Computed values

ordered Sn₀.₂₅Ge₀.₇₅Te (Pm), neutral Hᵢ, 32-atom simulation cell | r2SCAN+SOC | calculated electronic gap between occupied and empty levels 0.000 eV
LaAuS2 (Pbcm), As substituting for S (5-fold site), 1 in 16 | r2SCAN0 | calculated electronic gap between occupied and empty levels 1.426 eV | net magnetic moment of the simulation cell (spin only) 1 μB | maximum spin magnetic moment on a single atom 0.311 μB
In₂AlAs₃ (P2₁), Pb_Al, 1/4 substitution | hybrid DFT (HSE06) | calculated electronic gap between occupied and empty levels 0.000 eV
In₃P₂As (P4̄m2), Sn_In (site 2 of 3), 1/24 substitution | DFT (LDA) | calculated electronic gap between occupied and empty levels 0.000 eV
Ni₃Zn₂O₈ (C2/m), S_O (next to 3 Ni), 12.5% S substitution | DFT-PBEsol (remark: doubtful: the moment doesn't fit the electron count, so bands are partly filled on this k-mesh) | calculated electronic gap between occupied and empty levels 0.000 eV
HgTe (F-43m), B substituting for Hg, 1 in 16 | r2SCAN+rVV10 | calculated electronic gap between occupied and empty levels 0.000 eV
In6NAs5 (Cm), Se substituting for As (site 2 of 3), 1 in 15 | hybrid DFT (HSE06) | calculated electronic gap between occupied and empty levels 0.000 eV
Ba₃NiO₄ (R3̄c), C_Ni, 1/4 substitution | DFT-PBEsol (remark: doubtful: the run may have ended in a false, metastable or unconverged electronic or spin state) | calculated electronic gap between occupied and empty levels 0.000 eV
Cd2Hg2S3Te (Pm), neutral Te-on-S antisite (site 2 of 3), 32-atom cell | DFT (r2SCAN) | calculated electronic gap between occupied and empty levels 0.091 eV
ordered Zr₀.₇₅Ti₀.₂₅Te₂, two-dimensional (2D) nanosheet | DFT (r2SCAN) | calculated electronic gap between occupied and empty levels 0.000 eV
NaBa₃RuO₆ (R3̄c), K_Ba, 1/12 substitution | hybrid DFT (HSE06) (remark: not the ground state; doubtful: the k-mesh, or the interpolation on it, may be too coarse) | calculated electronic gap between occupied and empty levels 0.072 eV
Ga6P2As3Sb (Pm), Pb substituting for Ga (next to 1 As and 3 P), 1 in 12 | hybrid DFT (HSE06) | calculated electronic gap between occupied and empty levels 0.000 eV
Cs₃As₂Cl₉ (P3̄m1), Ba_Cs (site 2 of 2), 1/6 substitution | DFT (LDA) | calculated electronic gap between occupied and empty levels 0.341 eV
mcbirneyite (Cu₃V₂O₈), Re_V, 1/4 substitution | hybrid DFT (HSE06) | calculated electronic gap between occupied and empty levels 0.352 eV | net magnetic moment of the simulation cell (spin only) 4 μB | maximum spin magnetic moment on a single atom 0.747 μB
beta-As₂Te₃ (R3̄m), Si_As, 1/14 substitution | HSE06+D3(BJ) | calculated electronic gap between occupied and empty levels 0.000 eV
HgSnAs₂ (I4̄2d), Ge_Sn, 1/8 substitution | DFT-PBEsol | calculated electronic gap between occupied and empty levels 0.000 eV